DFT results

Calculations on Mn₃Ga₂O₈ (C2/m, No. 12) with DFT-r2SCAN yield an energy of formation of -2.05 eV/atom. With DFT-r2SCAN, we obtain for ZrIrBi (F-43m, No. 216) an energy of formation of -0.79 eV/atom. Calculations on γ-molybdenum monocarbide (P-6m2, No. 187) with DFT-r2SCAN yield an energy of formation of -0.16 eV/atom. In experiments on MoC (P-6m2), the formation enthalpy is -8.4 kJ/mol (simple hexagonal, 298 K). Calculations on Al₂Si₂O₇ (C2/c, No. 15) with PBE0 yield an energy of formation of -3.03 eV/atom. Experimentally, Al2Si2O7 (metakaolinite) has a formation enthalpy of -792.7 kcal/mol (298 K). Calculations on Sc4Ru7Ge6 (Im-3m) with DFT-r2SCAN yield an energy of formation of -0.65 eV/atom. Calculations on MgZr(BO₃)₂ (R-3, No. 148) with DFT-r2SCAN yield an energy of formation of -3.04 eV/atom. Calculations on D011 nickel trialuminide with DFT-r2SCAN yield an energy of formation of -0.41 eV/atom. As measured, it has a formation enthalpy of -36 kcal/mol, or -0.39 eV/atom (orthorhombic, 298 K). Calculations on BaZnOSe (P6₃mc, No. 186) with r2SCAN+rVV10 yield an energy of formation of -1.99 eV/atom. With r2SCAN+rVV10, we obtain for Mg3O2(OH)2 (P-3m1) an energy of formation of -2.39 eV/atom. With r2SCAN+U, we obtain for RbBaMnO₄ (Pnma, No. 62) an energy of formation of -2.24 eV/atom. Calculations on NaSrAsO₄ (P6₁, No. 169) with DFT-r2SCAN yield an energy of formation of -2.25 eV/atom. Calculations on Ti6Sn2N (P-3m1) with DFT-r2SCAN yield an energy of formation of -0.77 eV/atom. Calculations on V₂RuPt (Cmmm, No. 65) with DFT-r2SCAN yield an energy of formation of -0.46 eV/atom. With r2SCAN+rVV10, we obtain for Cu₂SiS₃ (Cmc2₁, No. 36) an energy of formation of -0.55 eV/atom. Calculations on Hf₅AgBi₃ (P6₃/mcm, No. 193) with DFT-r2SCAN yield an energy of formation of -0.16 eV/atom. Calculations on ammonium tetrafluoroaluminate (P4₂/mbc, No. 135) with r2SCAN+rVV10 yield an energy of formation of -2.18 eV/atom. With DFT-r2SCAN, we obtain for pyrochlore gadolinium ruthenate an energy of formation of -2.40 eV/atom. Calculations on Sr₄Fe₆O₁₃ (Iba2, No. 45) with DFT-HSE06 yield an energy of formation of -2.18 eV/atom. With DFT-r2SCAN, we obtain for NaCr₂S₄ (P2/m, No. 10) an energy of formation of -1.05 eV/atom. With DFT-r2SCAN, we obtain for ScPd₆Bi (P4/mmm, No. 123) an energy of formation of -0.56 eV/atom. Calculations on CaCoN (P4₂/mmc, No. 131) with DFT-r2SCAN yield an energy of formation of -0.71 eV/atom. Calculations on La2Ge2Si (C2/m) with DFT-r2SCAN yield an energy of formation of -0.81 eV/atom. Calculations on orthorhombic PrVO₃ with DFT-r2SCAN yield an energy of formation of -3.22 eV/atom. With DFT-r2SCAN, we obtain for ordered Sr₀.₅Ca₀.₅Te (R-3m, No. 166) an energy of formation of -1.98 eV/atom. Calculations on Sm₂Co₃Ga₉ (Cmcm, No. 63) with DFT-r2SCAN yield an energy of formation of -0.45 eV/atom. With DFT-HSE06, we obtain for Ba3Fe2O6 (P21/c) an energy of formation of -2.33 eV/atom. Calculations on ZrSnTe (P4/nmm, No. 129) with DFT-r2SCAN yield an energy of formation of -0.78 eV/atom. With r2SCAN+U, we obtain for Ni3Mo2O8(TeO3) (C2/m) an energy of formation of -1.60 eV/atom. With DFT-r2SCAN, we obtain for BaAl₂Te₂Se₂ (Cccm, No. 66) an energy of formation of -1.28 eV/atom. Calculations on Sr₄Cu₂O₇ (P2₁/c, No. 14) with r2SCAN+U+rVV10 yield an energy of formation of -2.24 eV/atom. With r2SCAN+rVV10, we obtain for ZrRhSb (F-43m, No. 216) an energy of formation of -1.13 eV/atom. With r2SCAN+rVV10, we obtain for CaAgBi (P63mc) an energy of formation of -0.65 eV/atom.